Q: What does DFT (r2SCAN) give for a Ga atom (bonded to 4 O; 3.81 Å from the defect) at interstitial H (charge -1; as H on metal; nearest metals Zn at 1.7 Å, In at 2.1 Å, Zn at 2.9 Å, In at 2.9 Å and Ga at 3.3 Å) in amorphous InGaZnO4 of low density (4.75 g/cm³) (remark: such values missed their lab check; a learned potential made the glass; usually not the lowest form at this charge)?
A: The gallium-71 quadrupolar coupling C_Q is -20.5 MHz and the quadrupole asymmetry parameter η is 0.40.